Relaxed structures from a DFT study of Ca on Y's site next to Ge on Y's site in Y2O3 (Ia-3)

They can include metastable forms and reference structures, such as a clean host or a free molecule. Learned potentials proposed many of the starting structures, and made any amorphous part.

A periodic cell (CaGeO96Y62, charge +2, net moment 2 μB), relaxed in HSE06:
160
Lattice="0 -10.5872 -10.5872 10.5872 0 10.5872 -10.5872 -10.5872 0" pbc="T T T"
O -1.617 -11.853 -9.419
O -4.141 -14.283 -9.32
O -6.554 -17.049 -8.971
Y -0.333 -10.599 -7.954
Y -7.986 -18.476 -7.948
Y -4.95 -15.854 -7.932
Y -2.645 -13.228 -7.937
O -6.277 -20.058 -6.929
O -6.57 -14.715 -6.904
O -4.026 -11.746 -6.891
O 1.304 -9.389 -6.903
O -4.175 -17.508 -6.568
O -1.154 -12.186 -6.568
O -8.95 -17.154 -6.466
O -3.695 -14.619 -6.445
O -1.591 -9.312 -6.449
Y -5.294 -13.224 -5.638
Y -0.016 -7.932 -5.644
Y -2.635 -16.215 -5.284
Y -7.933 -15.519 -5.293
Y -2.642 -10.93 -5.298
Y 2.594 -10.213 -5.271
Y 0.006 -13.254 -4.972
Y -5.221 -18.512 -4.916
O -6.877 -17.167 -4.177
O 1.629 -11.847 -4.177
O -3.67 -19.896 -4.123
O -1.603 -14.618 -4.136
O -3.692 -9.319 -4.118
O -1.158 -17.481 -4.017
O -6.454 -14.282 -4.017
O -4.14 -12.188 -4.017
O 1.155 -8.983 -4.029
O -1.154 -6.896 -4.026
O 4.038 -9.405 -3.791
O -4.031 -17.062 -3.693
O -9.317 -14.719 -3.693
O 1.277 -14.712 -3.67
O -1.261 -11.75 -3.695
Y -2.629 -13.231 -2.668
Y 5.638 -10.592 -2.653
Y -2.636 -7.936 -2.659
Y -2.625 -18.531 -2.623
Y -5.645 -15.877 -2.64
Y -0.331 -15.878 -2.642
Y -7.941 -13.246 -2.646
Y 2.651 -13.236 -2.646
Y -4.95 -10.587 -2.648
Y 0.34 -10.589 -2.647
Y 2.646 -7.93 -2.648
Y -0.343 -5.289 -2.641
O -1.251 -20.012 -1.595
O 1.279 -17.047 -1.583
O -4.036 -14.698 -1.595
O 4.021 -11.727 -1.62
O -1.273 -9.452 -1.6
O 1.27 -6.464 -1.615
O -6.551 -11.777 -1.538
O -1.166 -14.283 -1.27
O -9.431 -12.201 -1.288
O 1.155 -12.192 -1.286
O 6.449 -8.988 -1.281
O 4.137 -6.901 -1.291
O -1.162 -3.688 -1.27
O 3.689 -14.602 -1.156
O -3.673 -11.861 -1.173
O 6.894 -11.85 -1.179
O 1.605 -9.316 -1.174
O -4.113 -8.98 -1.237
O -1.604 -6.569 -1.158
O -1.597 -17.15 -1.146
O -6.873 -14.594 -1.125
Y -5.236 -13.23 -0.362
Y -0.002 -18.533 -0.335
Y 5.296 -13.227 -0.346
Y -0.003 -7.941 -0.344
Y 2.646 -16.206 -0.004
Y -2.651 -15.547 -0.009
Y -7.996 -10.984 -0.021
Y 2.647 -10.927 -0.002
Y -2.637 -10.26 -0.037
Y 7.939 -10.245 0.006
Y 2.637 -5.644 0.009
Y -2.633 -4.937 -0.001
Y 0.002 -13.228 0.329
Y 5.289 -7.946 0.342
Y -5.245 -7.84 0.287
Y 0.002 -2.659 0.36
O -7.102 -9.115 0.842
O -1.627 -11.858 1.15
O 1.562 -4.062 1.112
O 1.585 -14.613 1.154
O 3.689 -9.323 1.156
O -3.669 -6.586 1.164
O 6.898 -6.563 1.153
O 1.182 -17.499 1.294
O -4.175 -14.256 1.276
O 4.126 -12.193 1.265
O -1.244 -8.992 1.271
O 9.434 -8.979 1.274
O 1.151 -6.934 1.269
O -6.205 -11.649 1.515
O -1.294 -14.71 1.607
O 1.249 -11.742 1.597
O 6.564 -9.426 1.602
O 4.02 -6.464 1.602
O -1.285 -4.138 1.613
O 1.263 -1.139 1.556
O -4.219 -9.521 1.683
Y -2.643 -13.259 2.599
Y 2.643 -13.22 2.642
Ge -5.314 -10.579 2.621
Y -0.366 -10.587 2.646
Y 4.948 -10.586 2.647
Y 2.642 -7.953 2.647
Y 7.939 -7.945 2.644
Y 0.349 -5.292 2.637
Y 0.338 -15.86 2.651
Y -2.632 -7.911 2.689
Y 5.623 -5.316 2.651
Ca 2.606 -2.699 2.652
O -4.241 -11.619 3.602
O 1.25 -9.447 3.698
O -1.295 -6.469 3.69
O 9.331 -6.448 3.688
O 4.072 -4.189 3.753
O 1.142 -14.271 4.019
O -1.246 -12.185 4.017
O 4.133 -8.987 4.03
O 6.463 -6.891 4.03
O 1.121 -3.756 4.049
O 3.682 -11.859 4.133
O -1.629 -9.319 4.135
O 1.596 -6.591 4.139
O 6.944 -3.993 4.126
O 3.542 -1.448 4.44
Y 0.008 -7.945 4.959
Y 5.327 -2.764 4.999
Y -2.642 -10.915 5.324
Y 2.648 -10.245 5.294
Y 7.955 -5.642 5.294
Y 2.633 -4.964 5.279
Y -0.009 -13.234 5.634
Y 5.294 -7.94 5.639
O 1.602 -11.863 6.453
O 3.691 -6.573 6.469
O 8.987 -4.017 6.455
O 6.478 -1.604 6.528
O 1.161 -8.98 6.584
O 4.149 -3.696 6.581
O -1.271 -11.721 6.886
O 4.022 -9.44 6.916
O 6.572 -6.449 6.901
Y 0.345 -10.595 7.933
Y 2.655 -7.938 7.937
Y 4.957 -5.289 7.938
Y 7.95 -2.648 7.95
O 6.567 -4.128 8.981
O 4.15 -6.877 9.326
O 1.633 -9.328 9.469

A periodic cell (CaGeO96Y62, charge +1, net moment 1 μB), relaxed in HSE06:
160
Lattice="0 -10.5872 -10.5872 10.5872 0 10.5872 -10.5872 -10.5872 0" pbc="T T T"
O -1.609 -11.852 -9.42
O -4.14 -14.28 -9.32
O -6.57 -17.005 -8.969
Y -7.953 -18.549 -8.038
Y -0.324 -10.598 -7.952
Y -4.956 -15.863 -7.941
Y -2.642 -13.23 -7.94
O -6.567 -14.707 -6.894
O -4.025 -11.743 -6.89
O 1.311 -9.404 -6.894
O -6.222 -20.108 -6.827
O -4.182 -17.509 -6.566
O -1.155 -12.186 -6.566
O -8.945 -17.158 -6.471
O -3.694 -14.616 -6.446
O -1.585 -9.313 -6.448
Y 0.01 -7.927 -5.651
Y -5.296 -13.226 -5.635
Y -2.644 -16.219 -5.29
Y -7.935 -15.527 -5.294
Y -2.641 -10.927 -5.296
Y 2.605 -10.213 -5.267
Y 0.006 -13.252 -4.971
Y -5.235 -18.53 -4.927
O -6.878 -17.169 -4.168
O 1.622 -11.844 -4.168
O -3.677 -19.902 -4.123
O -1.609 -14.617 -4.139
O -3.69 -9.317 -4.116
O -1.165 -17.483 -4.023
O -6.452 -14.275 -4.008
O -4.139 -12.185 -4.014
O 1.161 -8.98 -4.021
O -1.15 -6.9 -4.022
O 4.034 -9.405 -3.761
O -4.038 -17.063 -3.698
O -9.313 -14.712 -3.681
O 1.273 -14.71 -3.674
O -1.263 -11.748 -3.691
Y -2.636 -13.232 -2.662
Y 5.638 -10.596 -2.65
Y -2.635 -18.532 -2.628
Y -5.644 -15.869 -2.638
Y -0.339 -15.879 -2.648
Y -7.941 -13.222 -2.617
Y 2.65 -13.237 -2.648
Y -4.952 -10.585 -2.638
Y 0.34 -10.587 -2.645
Y -2.644 -7.935 -2.646
Y 2.65 -7.928 -2.642
Y -0.34 -5.288 -2.637
O -1.278 -20.017 -1.603
O 1.268 -17.039 -1.599
O -4.036 -14.696 -1.59
O 4.02 -11.73 -1.617
O -1.274 -9.449 -1.596
O 1.273 -6.462 -1.609
O -6.546 -11.747 -1.509
O -1.164 -14.282 -1.27
O -9.423 -12.184 -1.28
O 1.154 -12.191 -1.283
O 6.441 -8.99 -1.278
O 4.138 -6.895 -1.283
O -1.16 -3.688 -1.265
O -1.607 -17.149 -1.158
O 3.686 -14.599 -1.158
O -3.672 -11.865 -1.163
O 6.892 -11.853 -1.174
O 1.604 -9.316 -1.167
O -4.123 -8.991 -1.233
O -1.6 -6.569 -1.154
O -6.87 -14.586 -1.115
Y -0.002 -18.536 -0.351
Y -5.247 -13.213 -0.329
Y 5.295 -13.233 -0.347
Y -0.003 -7.942 -0.341
Y 2.641 -16.212 -0.008
Y -2.65 -15.546 -0.006
Y -7.937 -10.851 0.036
Y 2.645 -10.931 0
Y -2.647 -10.256 -0.026
Y 7.94 -10.246 0.006
Y 2.639 -5.638 0.011
Y -2.64 -4.949 0.008
Y 0.002 -13.233 0.335
Y -5.339 -7.908 0.315
Y 5.291 -7.946 0.345
Y 0.026 -2.635 0.351
O -7.008 -9.126 0.973
O 1.563 -4.058 1.113
O 1.59 -14.609 1.155
O -1.623 -11.86 1.15
O 3.688 -9.323 1.157
O -3.689 -6.598 1.171
O 6.903 -6.57 1.154
O 1.163 -17.495 1.273
O -4.16 -14.276 1.277
O 4.127 -12.193 1.266
O -1.236 -8.99 1.271
O 9.436 -8.984 1.271
O 1.153 -6.929 1.269
O -6.16 -11.768 1.549
O -1.287 -14.713 1.609
O 1.25 -11.742 1.6
O 6.565 -9.428 1.605
O 4.023 -6.463 1.604
O -1.285 -4.135 1.612
O 1.282 -1.111 1.556
O -4.174 -9.56 1.708
Y -2.647 -13.256 2.602
Y 2.645 -13.225 2.647
Ge -5.336 -10.588 2.605
Y -0.369 -10.588 2.646
Y 4.947 -10.587 2.649
Y 2.64 -7.949 2.648
Y 7.949 -7.949 2.645
Y 0.346 -5.283 2.636
Ca 2.628 -2.685 2.635
Y 0.356 -15.879 2.652
Y -2.652 -7.919 2.678
Y 5.631 -5.319 2.655
O -4.237 -11.635 3.604
O 1.251 -9.444 3.686
O -1.302 -6.468 3.683
O 9.334 -6.451 3.687
O 4.077 -4.195 3.752
O 1.147 -14.269 4.024
O -1.241 -12.188 4.017
O 4.133 -8.984 4.029
O 6.469 -6.899 4.032
O 1.123 -3.748 4.047
O 3.684 -11.855 4.132
O -1.629 -9.322 4.136
O 1.594 -6.587 4.135
O 6.949 -4.001 4.129
O 3.528 -1.461 4.457
Y 0 -7.945 4.95
Y 5.33 -2.761 4.992
Y -2.654 -10.921 5.314
Y 2.644 -10.241 5.293
Y 7.963 -5.649 5.297
Y 2.634 -4.959 5.275
Y -0.004 -13.232 5.641
Y 5.293 -7.94 5.642
O 1.607 -11.86 6.454
O 3.691 -6.572 6.457
O 8.989 -4.022 6.458
O 6.473 -1.61 6.534
O 1.159 -8.978 6.559
O 4.145 -3.695 6.579
O -1.279 -11.729 6.881
O 4.022 -9.441 6.913
O 6.572 -6.45 6.901
Y 0.35 -10.59 7.942
Y 2.642 -7.94 7.937
Y 4.953 -5.296 7.942
Y 7.954 -2.65 7.953
O 6.567 -4.132 8.984
O 4.136 -6.872 9.309
O 1.579 -9.323 9.407

A periodic cell (CaGeO96Y62), relaxed in HSE06:
160
Lattice="0 -10.5872 -10.5872 10.5872 0 10.5872 -10.5872 -10.5872 0" pbc="T T T"
O -1.613 -11.863 -9.43
O -4.135 -14.302 -9.319
O -6.557 -17.038 -8.995
Y -7.905 -18.551 -7.955
Y -4.944 -15.919 -7.945
Y -2.648 -13.247 -7.946
Y -0.35 -10.585 -7.948
O -6.558 -14.731 -6.899
O -4.03 -11.757 -6.899
O 1.263 -9.43 -6.9
O -4.11 -17.522 -6.576
O -1.161 -12.196 -6.565
O -6.483 -19.516 -6.532
O -8.988 -17.151 -6.462
O -3.689 -14.623 -6.452
O -1.61 -9.316 -6.466
Y -5.291 -13.247 -5.637
Y 0.001 -7.947 -5.646
Y -2.652 -16.24 -5.305
Y -7.943 -15.547 -5.295
Y -2.652 -10.932 -5.313
Y 2.661 -10.233 -5.312
Y 0.008 -13.229 -4.954
Y -5.305 -18.537 -4.949
O -3.675 -9.315 -4.179
O -3.695 -19.906 -4.121
O -6.908 -17.149 -4.113
O -1.615 -14.586 -4.127
O 1.575 -11.837 -4.093
O -1.156 -17.472 -4.027
O -6.452 -14.281 -4.025
O -4.126 -12.198 -3.993
O 1.113 -8.993 -3.992
O -1.175 -6.929 -4.015
O -4.021 -17.024 -3.684
O -9.321 -14.731 -3.688
O 1.269 -14.712 -3.69
O -1.278 -11.711 -3.682
O 4.01 -9.429 -3.667
Y -2.617 -13.222 -2.663
Y 2.662 -13.234 -2.652
Y -4.974 -10.537 -2.674
Y -2.65 -18.524 -2.647
Y -5.636 -15.874 -2.645
Y -0.344 -15.878 -2.648
Y -7.94 -13.236 -2.649
Y 0.341 -10.631 -2.631
Y 5.639 -10.585 -2.64
Y -2.728 -7.942 -2.624
Y 2.627 -7.94 -2.637
Y -0.348 -5.321 -2.645
O -1.272 -20.014 -1.611
O 1.262 -17.039 -1.615
O -4.014 -14.647 -1.604
O -6.529 -11.749 -1.616
O 4.019 -11.739 -1.593
O 1.266 -6.455 -1.59
O -4.353 -8.831 -1.494
O -1.151 -14.254 -1.273
O -9.419 -12.196 -1.273
O 1.168 -12.202 -1.271
O 6.456 -8.978 -1.264
O 4.133 -6.897 -1.268
O -1.16 -3.719 -1.266
O -1.61 -17.132 -1.159
O -6.883 -14.602 -1.156
O 3.688 -14.601 -1.158
O 6.898 -11.863 -1.151
O -1.536 -9.687 -1.204
O 1.52 -9.331 -1.151
O -1.608 -6.619 -1.156
O -3.584 -11.671 -1.024
Y 0.001 -18.525 -0.351
Y -5.322 -13.214 -0.324
Y 5.295 -13.24 -0.341
Y -0.012 -7.946 -0.261
Y 2.647 -16.231 0.003
Y -2.645 -15.506 0.001
Y -7.919 -10.931 0.017
Y 2.643 -10.932 0.004
Ge -2.628 -10.508 -0.015
Y 7.939 -10.24 -0.001
Y 2.65 -5.628 0.002
Y -2.648 -4.968 0.002
Y 0.02 -13.226 0.335
Y -5.277 -7.969 0.262
Y 5.295 -7.933 0.347
Y 0.004 -2.648 0.343
O -1.683 -11.674 1.002
O 1.596 -14.598 1.147
O -3.675 -9.636 1.141
O -6.847 -9.295 1.106
O 3.679 -9.315 1.147
O -6.514 -12.267 1.231
O -3.685 -6.611 1.158
O 6.906 -6.546 1.151
O 1.594 -4.016 1.16
O 1.152 -17.476 1.263
O -4.131 -14.258 1.265
O 4.125 -12.191 1.27
O 9.423 -8.979 1.263
O 1.196 -6.862 1.26
O -0.917 -8.832 1.478
O -1.268 -14.645 1.596
O 1.247 -11.755 1.6
O 6.559 -9.424 1.607
O 4.034 -6.452 1.607
O -1.276 -4.146 1.602
O 1.258 -1.145 1.599
Y 0.346 -15.88 2.643
Ca -5.616 -10.625 2.623
Y 4.946 -10.588 2.645
Y -2.569 -7.96 2.603
Y 2.649 -7.932 2.646
Y 7.94 -7.936 2.64
Y 0.353 -5.287 2.644
Y 5.64 -5.284 2.646
Y -2.691 -13.208 2.672
Y 2.65 -13.243 2.652
Y -0.313 -10.539 2.669
Y 2.649 -2.624 2.653
O -3.99 -11.757 3.728
O 1.288 -9.43 3.71
O -1.273 -6.46 3.676
O 9.315 -6.444 3.681
O 4.027 -4.139 3.691
O 1.164 -14.282 4.021
O -1.148 -12.199 3.984
O 4.14 -8.983 4.012
O 6.45 -6.888 4.02
O 1.147 -3.694 4.033
O 3.692 -11.865 4.134
O 1.605 -6.564 4.134
O 6.914 -4.015 4.117
O -1.615 -9.321 4.166
O 3.649 -1.3 4.184
Y 5.284 -2.621 4.944
Y 0.002 -7.938 4.951
Y -2.652 -10.937 5.303
Y 2.646 -10.249 5.293
Y 7.945 -5.645 5.293
Y 2.65 -4.942 5.29
Y -0.003 -13.243 5.635
Y 5.289 -7.934 5.627
O 1.605 -11.864 6.449
O 3.691 -6.563 6.449
O 8.983 -4.036 6.452
O 1.155 -8.983 6.567
O 4.136 -3.69 6.567
O 6.447 -1.612 6.585
O -1.264 -11.764 6.899
O 4.012 -9.429 6.868
O 6.569 -6.453 6.903
Y 0.349 -10.59 7.943
Y 2.646 -7.94 7.943
Y 4.941 -5.292 7.943
Y 7.94 -2.657 7.944
O 6.565 -4.148 8.989
O 4.105 -6.865 9.322
O 1.603 -9.317 9.425

A periodic cell (CaGeO96Y62, charge +2, net moment 2 μB), relaxed in DD-r2SCAN (26.7% exact exchange):
160
Lattice="0 -10.5661 -10.5661 10.5661 0 10.5661 -10.5661 -10.5661 0" pbc="T T T"
O -1.613 -11.83 -9.4
O -4.132 -14.254 -9.301
O -6.537 -17.02 -8.951
Y -7.96 -18.439 -7.917
Y -4.941 -15.822 -7.916
Y -2.64 -13.202 -7.92
Y -0.33 -10.578 -7.937
O -6.258 -20.026 -6.915
O -6.558 -14.688 -6.89
O -4.02 -11.724 -6.877
O 1.303 -9.372 -6.888
O -4.168 -17.475 -6.557
O -1.154 -12.162 -6.553
O -8.934 -17.121 -6.449
O -3.689 -14.591 -6.432
O -1.588 -9.296 -6.435
Y -5.285 -13.199 -5.624
Y -0.017 -7.917 -5.63
Y -2.632 -16.183 -5.273
Y -7.919 -15.491 -5.281
Y -2.639 -10.908 -5.286
Y 2.585 -10.197 -5.258
Y 0.005 -13.227 -4.962
Y -5.215 -18.483 -4.914
O -6.865 -17.137 -4.172
O 1.623 -11.823 -4.164
O -3.666 -19.859 -4.116
O -1.602 -14.591 -4.127
O -3.686 -9.302 -4.109
O -1.158 -17.449 -4.009
O -6.442 -14.255 -4.008
O -4.135 -12.165 -4.008
O 1.153 -8.966 -4.021
O -1.152 -6.884 -4.017
O 4.027 -9.391 -3.783
O -4.026 -17.031 -3.687
O -9.3 -14.69 -3.684
O 1.273 -14.685 -3.664
O -1.261 -11.728 -3.686
Y -2.627 -13.207 -2.661
Y -2.631 -7.922 -2.653
Y -2.623 -18.494 -2.618
Y -5.631 -15.847 -2.635
Y -0.33 -15.849 -2.636
Y -7.926 -13.221 -2.641
Y 2.642 -13.211 -2.64
Y -4.944 -10.567 -2.641
Y 0.337 -10.572 -2.641
Y 5.623 -10.573 -2.648
Y 2.64 -7.916 -2.642
Y -0.342 -5.28 -2.635
O -1.253 -19.974 -1.592
O 1.274 -17.014 -1.579
O -4.031 -14.669 -1.59
O 4.012 -11.706 -1.617
O -1.272 -9.434 -1.595
O 1.266 -6.454 -1.612
O -6.541 -11.752 -1.534
O -1.166 -14.255 -1.266
O -9.413 -12.179 -1.284
O 1.151 -12.17 -1.281
O 6.433 -8.972 -1.279
O 4.127 -6.889 -1.288
O -1.16 -3.68 -1.267
O 3.68 -14.577 -1.153
O -3.67 -11.838 -1.167
O 6.879 -11.828 -1.176
O 1.601 -9.299 -1.171
O -4.105 -8.963 -1.234
O -1.603 -6.556 -1.156
O -1.596 -17.117 -1.143
O -6.861 -14.564 -1.121
Y -5.232 -13.2 -0.352
Y -0.001 -18.5 -0.333
Y 5.284 -13.202 -0.344
Y -0.005 -7.928 -0.341
Y 2.641 -16.177 -0.002
Y -2.648 -15.518 -0.008
Y -7.984 -10.962 -0.024
Y 2.639 -10.906 -0.001
Y -2.634 -10.243 -0.034
Y 7.921 -10.228 0.006
Y 2.631 -5.633 0.008
Y -2.627 -4.927 -0.001
Y 0 -13.205 0.328
Y 5.277 -7.933 0.34
Y -5.224 -7.822 0.286
Y 0.001 -2.654 0.359
O -7.072 -9.1 0.855
O -1.626 -11.835 1.149
O 1.56 -4.054 1.109
O 1.581 -14.588 1.152
O 3.679 -9.306 1.155
O -3.657 -6.571 1.164
O 6.884 -6.551 1.151
O 1.188 -17.474 1.293
O -4.168 -14.228 1.276
O 4.116 -12.171 1.262
O -1.242 -8.975 1.268
O 9.415 -8.964 1.272
O 1.147 -6.921 1.267
O -6.188 -11.615 1.515
O -1.291 -14.684 1.605
O 1.244 -11.721 1.595
O 6.549 -9.409 1.6
O 4.011 -6.452 1.599
O -1.282 -4.129 1.611
O 1.263 -1.138 1.555
O -4.214 -9.505 1.685
Y 0.335 -15.834 2.644
Y -2.639 -13.232 2.595
Y 2.636 -13.196 2.637
Ge -5.299 -10.558 2.617
Y -0.363 -10.567 2.641
Y 4.938 -10.567 2.642
Y 2.635 -7.937 2.642
Y 7.922 -7.932 2.639
Y 0.347 -5.28 2.634
Y 5.61 -5.308 2.646
Ca 2.608 -2.697 2.635
Y -2.628 -7.898 2.683
O -4.237 -11.593 3.592
O 1.246 -9.428 3.689
O -1.292 -6.456 3.683
O 9.312 -6.438 3.68
O 4.065 -4.177 3.743
O 1.138 -14.245 4.012
O -1.245 -12.162 4.01
O 4.123 -8.97 4.023
O 6.45 -6.88 4.023
O 1.124 -3.741 4.039
O 3.673 -11.837 4.125
O -1.627 -9.302 4.127
O 1.593 -6.577 4.13
O 6.932 -3.988 4.117
O 3.541 -1.447 4.414
Y 0.006 -7.929 4.95
Y 5.322 -2.762 4.989
Y -2.64 -10.893 5.311
Y 2.641 -10.228 5.283
Y 7.939 -5.631 5.285
Y 2.628 -4.954 5.268
Y -0.011 -13.208 5.622
Y 5.281 -7.925 5.628
O 1.598 -11.841 6.441
O 8.967 -4.011 6.442
O 3.682 -6.56 6.456
O 6.462 -1.602 6.514
O 1.157 -8.963 6.568
O 4.138 -3.686 6.566
O -1.271 -11.7 6.871
O 4.013 -9.422 6.903
O 6.557 -6.437 6.888
Y 0.342 -10.572 7.919
Y 2.645 -7.925 7.922
Y 4.945 -5.28 7.923
Y 7.934 -2.643 7.934
O 6.553 -4.122 8.963
O 4.139 -6.871 9.31
O 1.625 -9.314 9.445

A periodic cell (CaGeO96Y62, charge +1, net moment 1 μB), relaxed in DD-r2SCAN (26.7% exact exchange):
160
Lattice="0 -10.5661 -10.5661 10.5661 0 10.5661 -10.5661 -10.5661 0" pbc="T T T"
O -1.606 -11.829 -9.401
O -4.131 -14.251 -9.302
O -6.556 -16.972 -8.95
Y -7.931 -18.515 -8.017
Y -4.948 -15.83 -7.926
Y -2.637 -13.204 -7.924
Y -0.322 -10.578 -7.934
O -6.555 -14.679 -6.88
O -4.018 -11.72 -6.876
O 1.308 -9.387 -6.88
O -6.205 -20.071 -6.817
O -4.174 -17.474 -6.556
O -1.155 -12.162 -6.552
O -8.926 -17.126 -6.457
O -3.688 -14.587 -6.433
O -1.582 -9.295 -6.435
Y -5.287 -13.2 -5.622
Y 0.01 -7.912 -5.637
Y -2.641 -16.186 -5.28
Y -7.92 -15.499 -5.283
Y -2.637 -10.904 -5.284
Y 2.597 -10.195 -5.257
Y 0.005 -13.224 -4.962
Y -5.229 -18.499 -4.927
O -6.866 -17.138 -4.161
O 1.617 -11.82 -4.157
O -3.673 -19.863 -4.117
O -1.607 -14.588 -4.131
O -3.684 -9.299 -4.107
O -1.165 -17.45 -4.016
O -6.44 -14.248 -4
O -4.133 -12.162 -4.006
O 1.159 -8.962 -4.014
O -1.148 -6.888 -4.013
O 4.024 -9.39 -3.755
O -4.033 -17.031 -3.693
O -9.295 -14.683 -3.673
O 1.269 -14.682 -3.667
O -1.263 -11.726 -3.683
Y -2.634 -13.207 -2.655
Y -2.633 -18.495 -2.625
Y -5.63 -15.839 -2.634
Y -0.339 -15.848 -2.644
Y -7.925 -13.196 -2.611
Y 2.641 -13.21 -2.643
Y -4.945 -10.565 -2.632
Y 0.336 -10.568 -2.64
Y 5.624 -10.575 -2.646
Y -2.639 -7.92 -2.639
Y 2.645 -7.914 -2.637
Y -0.338 -5.278 -2.631
O -1.276 -19.977 -1.6
O 1.264 -17.005 -1.596
O -4.03 -14.667 -1.585
O 4.011 -11.707 -1.614
O -1.274 -9.43 -1.592
O 1.27 -6.451 -1.606
O -6.533 -11.723 -1.506
O -1.164 -14.253 -1.267
O -9.403 -12.159 -1.275
O 1.151 -12.168 -1.278
O 6.427 -8.973 -1.276
O 4.13 -6.882 -1.281
O -1.158 -3.68 -1.262
O -1.606 -17.115 -1.156
O 3.677 -14.571 -1.156
O -3.667 -11.842 -1.159
O 6.878 -11.829 -1.172
O 1.6 -9.299 -1.165
O -4.116 -8.973 -1.23
O -1.598 -6.555 -1.152
O -6.858 -14.557 -1.111
Y -0.002 -18.499 -0.348
Y -5.241 -13.184 -0.321
Y 5.283 -13.206 -0.345
Y -0.004 -7.927 -0.338
Y 2.635 -16.18 -0.007
Y -2.646 -15.516 -0.006
Y 2.639 -10.909 0.001
Y -7.92 -10.829 0.039
Y -2.644 -10.237 -0.023
Y 7.924 -10.228 0.005
Y 2.634 -5.628 0.01
Y -2.636 -4.941 0.008
Y 0 -13.208 0.333
Y -5.327 -7.893 0.314
Y 5.28 -7.931 0.343
Y 0.025 -2.631 0.35
O -6.99 -9.111 0.975
O -1.622 -11.836 1.149
O 1.561 -4.051 1.109
O 1.587 -14.581 1.153
O 3.679 -9.305 1.155
O -3.681 -6.585 1.167
O 6.889 -6.558 1.152
O 1.162 -17.462 1.272
O -4.153 -14.248 1.277
O 4.118 -12.169 1.263
O -1.234 -8.972 1.268
O 9.417 -8.967 1.269
O 1.15 -6.916 1.267
O -1.285 -14.684 1.607
O -6.141 -11.738 1.552
O 1.247 -11.72 1.598
O 6.551 -9.41 1.602
O 4.015 -6.451 1.601
O -1.283 -4.126 1.61
O 1.282 -1.112 1.557
O -4.169 -9.544 1.71
Y 0.354 -15.849 2.645
Y -2.644 -13.227 2.597
Y 2.638 -13.2 2.641
Ge -5.323 -10.564 2.601
Y -0.366 -10.567 2.641
Y 4.938 -10.567 2.644
Y 2.635 -7.933 2.643
Y 7.933 -7.934 2.64
Y 0.344 -5.272 2.631
Y 5.619 -5.311 2.649
Ca 2.628 -2.685 2.619
Y -2.649 -7.905 2.67
O -4.235 -11.607 3.595
O 1.247 -9.425 3.679
O -1.299 -6.455 3.675
O 9.315 -6.439 3.68
O 4.07 -4.185 3.741
O 1.144 -14.242 4.016
O -1.24 -12.165 4.01
O 4.124 -8.966 4.021
O 6.456 -6.887 4.025
O 1.125 -3.735 4.036
O 3.675 -11.832 4.124
O -1.628 -9.304 4.127
O 1.59 -6.572 4.126
O 6.937 -3.994 4.12
O 3.521 -1.464 4.435
Y -0.001 -7.928 4.941
Y 5.324 -2.757 4.981
Y -2.651 -10.898 5.301
Y 2.638 -10.223 5.284
Y 7.947 -5.638 5.287
Y 2.629 -4.949 5.264
Y -0.005 -13.206 5.628
Y 5.281 -7.924 5.63
O 1.603 -11.837 6.442
O 3.683 -6.557 6.444
O 8.97 -4.015 6.445
O 1.156 -8.961 6.546
O 6.459 -1.608 6.52
O 4.135 -3.684 6.563
O -1.277 -11.706 6.867
O 4.013 -9.422 6.9
O 6.558 -6.437 6.887
Y 0.346 -10.568 7.927
Y 2.635 -7.924 7.923
Y 4.943 -5.284 7.926
Y 7.938 -2.644 7.937
O 6.553 -4.123 8.965
O 4.127 -6.86 9.291
O 1.577 -9.304 9.39
